Calculations on calcium zinc molybdenum nitride (Ca2ZnMoN4) (space group Pmn2_1) with DFT-r2SCAN yield an electron effective mass m_e* along the a direction of 1.3 m0, an electron effective mass along the c axis of 3.7 m0 and a conduction-band effective mass along b of 3.7 m0.

Calculations on Tl2CeAcS4 (space group P2/m) with r²SCAN+rVV10 yield a conduction-band effective mass along b of 4.7 m0, an effective mass of conduction electrons along a direction inclined 7° to the reciprocal lattice vector a* of 8.0 m0 and an electron effective mass m_e* at 7° from c of 12 m0.

Calculations on C16H12CdN6O4 (space group C2/c) with r²SCAN+rVV10 yield an electron effective mass m_e* at 5° from c of 6.3 m0, an effective mass of conduction electrons along a direction inclined 5° to the reciprocal lattice vector a* of 18 m0 and a conduction-band effective mass along b of 25 m0.

Calculations on ordered Cs1.5K0.5CuAs (space group Pm) with r²SCAN+rVV10 yield a conduction-band effective mass along b of 0.32 m0, an effective mass of conduction electrons along a direction inclined 15° to the reciprocal lattice vector a* of 0.48 m0 and an electron effective mass m_e* at 15° from c of 0.57 m0.

With r²SCAN+rVV10, we obtain for C4H10N4O2 (space group C2/c) an electron effective mass m_e* at 19° from c of 8.5 m0, an effective mass of conduction electrons along a direction inclined 19° to the reciprocal lattice vector a* of 25 m0 and a conduction-band effective mass along b of 32 m0.

Calculations on Rb2PuO2Br4 (space group C2/m) with r²SCAN+rVV10 yield a conduction-band effective mass along b of 5.0 m0.

Calculations on indium tin vanadium fluoride (InSnVF6) (space group P1) with r²SCAN+U+rVV10 yield an electron effective mass along the c axis of 8.7 m0.

Calculations on rubidium bismuth protactinium oxide (Rb3BiPa2O9) (space group P-3m1) with DFT-r2SCAN yield an in-plane electron effective mass m*_ab of 6.3 m0 and an electron effective mass along the c axis of 36 m0.

With DFT-r2SCAN, we obtain for K2Ir(NH3)Cl5 (space group Pnma) a conduction-band effective mass along b of 0.71 m0, an electron effective mass m_e* along the a direction of 1.4 m0 and an electron effective mass along the c axis of 1.4 m0.

With DFT-r2SCAN, we obtain for cesium tin fluoride (CsSnF3) (space group Pnma) a conduction-band effective mass along b of 0.91 m0, an electron effective mass m_e* along the a direction of 1.4 m0 and an electron effective mass along the c axis of 4.8 m0.

Calculations on ordered Sr2NBr0.5Cl0.5 (space group P2/m) with DFT-r2SCAN yield an electron effective mass along an axis tilted 10 degrees from [10−1] of 0.54 m0, a conduction-band effective mass along b of 0.60 m0 and an electron effective mass along an axis tilted 3 degrees from [101] of 0.62 m0.

With r²SCAN+rVV10, we obtain for C11H12O7S (space group P2_1/m) a conduction-band effective mass along b of 1.4 m0 and an electron effective mass m_e* along the a direction of 1.8 m0.

With r²SCAN+rVV10, we obtain for palladium niobium iodide (PdNbI6) (space group C2/m) an electron effective mass along an axis tilted 11 degrees from [101] of 0.68 m0, a conduction-band effective mass along b of 0.98 m0 and an electron effective mass along an axis tilted 10 degrees from [10−1] of 1.7 m0.

With r²SCAN+rVV10, we obtain for Cs3KTh2S6 (space group C2/m) a conduction-band effective mass along b of 0.48 m0, an electron effective mass along the c axis of 0.61 m0 and an effective electron mass along a* of 4.7 m0.

With r²SCAN+U, we obtain for sodium cobalt gallium oxide (Na2CoGa2O6) (space group C2/m) an electron effective mass m_e* along the a direction of 3.9 m0 and a conduction-band effective mass along b of 26 m0.

Calculations on MgZr2O5 (space group Cmcm) with DFT-r2SCAN yield an electron effective mass m_e* along the a direction of 0.80 m0, a conduction-band effective mass along b of 3.6 m0 and an electron effective mass along the c axis of 4.0 m0.

With DFT-r2SCAN, we obtain for rubidium palladium hydride (RbPdH) (space group Cmcm) an electron effective mass m_e* along the a direction of 0.38 m0, a conduction-band effective mass along b of 0.66 m0 and an electron effective mass along the c axis of 0.99 m0.

Calculations on Mg3FeSi2O8 (space group Pmc2_1) with r²SCAN+U yield an electron effective mass along the c axis of 0.59 m0, a conduction-band effective mass along b of 0.61 m0 and an electron effective mass m_e* along the a direction of 0.62 m0.

Calculations on cesium lanthanum samarium sulfide (Cs3La2SmS6) (space group C2/m) with r²SCAN+rVV10 yield a conduction-band effective mass along b of 0.53 m0, an electron mass 4° off the a-axis of 0.54 m0 and an effective electron mass at 4° to the ab-plane normal of 0.61 m0.

With r²SCAN+U, we obtain for K2Ni(NO3)4 (space group Cc) a conduction-band effective mass along b of 4.9 m0, an effective electron mass at 7° to the ab-plane normal of 26 m0 and an electron mass 7° off the a-axis of 30 m0.

Calculations on thallium yttrium indium bromide (Tl2YInBr6) (space group R3) with r²SCAN+rVV10 yield an in-plane electron effective mass m*_ab of 3.3 m0 and an electron effective mass along the c axis of 0.78 m0.

With r²SCAN+rVV10, we obtain for GeAt2 (space group R-3m) an in-plane electron effective mass m*_ab of 0.16 m0 and an electron effective mass along the c axis of 0.53 m0.

With r²SCAN+rVV10, we obtain for NaCdPSe4 (space group I-4) an in-plane electron effective mass m*_ab of 2.0 m0 and an electron effective mass along the c axis of 1.2 m0.

Calculations on Si (space group P2_1/m) with DFT-r2SCAN yield a conduction-band effective mass along b of 0.12 m0, an electron effective mass m_e* at 12° from c of 0.72 m0 and an effective mass of conduction electrons along a direction inclined 12° to the reciprocal lattice vector a* of 4.6 m0. In the lab, Si (phase not stated) shows an electron mass of 0.19 m_e (smallest effective mass).